According to rMS-RPBEl, a neutral niobium antisite on the molybdenum site in ordered NbW0.5Mo0.5 in F-43m (32-atom cell, from the pure elements) (remark: doubtful: it includes the strain energy of another functional's geometry) has a defect formation energy of 0.14 eV.